Simulation summary

## CuTaWO7 (P-1, triclinic)
r²SCAN+rVV10 results
remark: the magnetic order is undecided
magnetization M: 0.0 μB/atom

## vacancy-ordered double perovskite Rb2ZrI6 (Fm-3m, cubic)
r²SCAN+rVV10 results
magnetization M: 0.0 μB/atom

## Mg2PtSi (P63/mmc, hexagonal)
r2SCAN results
magnetization M: 0.0 μB/atom

## Pd5Hg3Cd5S3 (Pmmm, orthorhombic)
r²SCAN+rVV10 results
magnetization M: 0.0 μB/atom

## Co7Pd (Fm-3m)
r2SCAN results
magnetization M: 1.7 μB/atom

## Ti2SnO4 (P-4)
r²SCAN+U+rVV10 results
remark: the magnetic order is undecided
magnetization M: 0.0 μB/atom

## La3PdInS7 (P63, hexagonal)
r2SCAN results
magnetization M: 0.2 μB/atom

## La2AlCr2N5 (Cmmm, orthorhombic)
r2SCAN results
magnetization M: 0.0 μB/atom

## Ga3Bi5 (P21/m, monoclinic)
r²SCAN+rVV10 results
magnetization M: 0.0 μB/atom

## ScGe3As5 (P3m1)
r²SCAN+rVV10 results
magnetization M: 0.0 μB/atom

## La2NbAg (P4/nmm, tetragonal)
r2SCAN results
remark: the magnetic order is undecided
magnetization M: 0.2 μB/atom

## lanthanum chromium oxide (LaCrO3) (Pnma, orthorhombic)
r²SCAN+U results
magnetization M: 0.0 μB/atom

## MoMn3AlAs4 (Pmn21, orthorhombic)
r²SCAN+rVV10 results
magnetization M: 1.2 μB/atom

## Co2PtS3 (P-3m1, trigonal)
r²SCAN+rVV10 results
magnetization M: 0.0 μB/atom

## LaIrCl (P-3m1)
r²SCAN+rVV10 results
magnetization M: 0.0 μB/atom

## Ca2Y3Bi3 (P63/mcm, hexagonal)
r²SCAN+rVV10 results
remark: the magnetic order is undecided
magnetization M: 0.2 μB/atom